ordered HgSn0.5Si0.5P2 (I-4, #82) by DFT-HSE06 => theoretical direct band gap 1.25 eV
ordered In0.75Al0.25N (Cm, #8) by DFT-HSE06 => theoretical direct band gap 1.47 eV, crystallographic density D_x 6.31 g/cm3, decomposition energy (negative if stable) 126 meV/atom
AuBiO2 (P2_1/m, #11) by DFT-HSE06 => theoretical direct band gap 2.67 eV, theoretical band gap including spin-orbit coupling 1.74 eV, crystallographic density D_x 10.18 g/cm3
CuIn3P2Te2 (P-4m2) by DFT-HSE06 => theoretical direct band gap 0.75 eV